Calculated properties

crystal  symmetry  method  reflectance trough wavelength [nm]  reflectance R(λ_dip) [%]
La2Pt4SnSi3  #115  DFT-r2SCAN  540  43
SrNiPdSi2  I-4m2  DFT-r2SCAN  480  36
ScZrNi  #62  DFT-r2SCAN  570  46
face-centered cubic Th  -  DFT-r2SCAN  600  72
LaRhPtGa2  #129  DFT-r2SCAN  620  47
Ca3Au4Ge4  #71  DFT-r2SCAN  490  37
Zr2PdCu  #123  DFT-r2SCAN  400  30
Hf4ZnSnC2  #187  DFT-r2SCAN  400  38
NiZn2Al  #194  DFT-r2SCAN  600  45
ScAu2Zn2Ga2  #166  DFT-r2SCAN  410  46
Y3PdIn3Ge2  #189  DFT-r2SCAN  560  47
Sc2RuC2  #127  DFT-r2SCAN  430  45
Cu3Si  #225  DFT-r2SCAN  710  20
SrLa2YS4  #10  DFT-r2SCAN  410  5
KPdF6  R-3m  DFT-r2SCAN  570  3
Mn2WAl  #225  DFT-r2SCAN  500  43
CuCoMn4S8  #216  DFT-r2SCAN  620  30
Hf4MoIn3  #123  DFT-r2SCAN  470  51
TmFe2Si2  #139  DFT-r2SCAN  430  39
SrCu4In2  I4/mcm  DFT-r2SCAN  630  49
ScAuSi  #189  DFT-r2SCAN  450  46
TaCu2Zn3  #123  DFT-r2SCAN  400  45
Y2ZnC  #194  DFT-r2SCAN  720  43
CaRu2CP  #63  DFT-r2SCAN  580  43